Calculated properties

ωB97M-V/SMD//B3LYP-D4 run on the first transition state in the aqueous cleavage of the Si-Ge bond of Si(OH)3-Ge(SiH3)3 (a cluster model of SiGe) by F⁻, 3 further explicit waters, etchant at 1 mol/L, associative path; at this point: Si-F forms finished: Si(central)–Ge(leaving) Wiberg index = 0.83, IAO partial charge of the central Si = 1.62 e, partial charge on the leaving germanium from intrinsic atomic orbital analysis = -0.38 e, WBI of the forming Si–F bond = 0.20